γ-tellurium dioxide(100) surface (8.6 Å thick layer) was studied in HISS (remark: doubtful: it includes the strain energy of another functional's geometry), where its surface energy γ equals 0.55 J/m^2.
Co₂CuSn₄(10-11) surface in R-3m (3.5 Å thick layer) was studied in r2SCAN+rVV10, where its surface energy γ equals 1.13 J/m^2.
V₃W₅(110) surface in P4/mmm (4.4 Å thick layer) was studied in PBEsol, where its surface energy γ equals 3.38 J/m^2.
Within r2SCAN+D3(BJ), In₅AlAs₆(10-10) surface in P31m (12.7 Å thick layer) is found to have a surface energy γ of 0.65 J/m^2.
The (001) surface of IrBiSe in P213 (6.3 Å film) was studied in HSE06, where its surface energy γ equals 0.93 J/m^2.
Zr₂TaC₂N(11-20) surface in P3m1 (4.8 Å thick layer) was studied in r2SCAN, where its surface energy γ equals 3.28 J/m^2.
Within r2SCAN+rVV10, NiNbO₄(001) surface in C2/m (12.2 Å thick layer) is found to have a surface energy γ of 0.72 J/m^2.
Within HISS, the (110) surface of Fe5Co3PdNi in P4mm (5.7 Å film) (remark: doubtful: it includes the strain energy of another functional's geometry) is found to have a surface energy γ of 1.86 J/m^2.